Mg₁₆TiAl₁₂ in I4̄3m, cubic
functional: r²SCAN
density: 2.26 g/cm³
energy above competing phases: 49 meV/atom
cohesive energy: 2.62 eV/atom
states at Fermi level: 0.46 per eV per atom

Ta6Co16Ge7 in Fm-3m
functional: r²SCAN
density: 11.61 g/cm³
energy above competing phases: 94 meV/atom
cohesive energy: 5.40 eV/atom
states at Fermi level: 0.54 per eV per atom

Zn3BeS4 in R3m
functional: r²SCAN
density: 3.78 g/cm³
energy above competing phases: 37 meV/atom
cohesive energy: 3.51 eV/atom

ScInS₃ in I4₁/amd, tetragonal
functional: r²SCAN
density: 3.63 g/cm³
energy above competing phases: 29 meV/atom
cohesive energy: 4.51 eV/atom

Nb2VC2 in R3m
functional: r²SCAN
density: 7.18 g/cm³
energy above competing phases: 63 meV/atom
cohesive energy: 7.14 eV/atom
states at Fermi level: 0.42 per eV per atom

Bi2Fe2Al2O9 in Pbam
functional: r²SCAN+U
density: 6.20 g/cm³
energy above competing phases: 19 meV/atom

BiTiRuO₆ in P312, trigonal
functional: r²SCAN
density: 6.62 g/cm³
energy above competing phases: -3 meV/atom
cohesive energy: 5.26 eV/atom

Al₂Ir₂O₇ in I4̄m2, tetragonal
functional: r²SCAN
density: 8.40 g/cm³
energy above competing phases: 443 meV/atom
cohesive energy: 5.33 eV/atom
states at Fermi level: 0.12 per eV per atom